crystal & symmetry & theory & lowest optical phonon at the zone centre (negative if imaginary) [cm⁻¹] \\
\hline
Hf2SnVO8 & Cmm2, No. 35 & PET-OMat-S (machine-learned potential) & 93.05 \\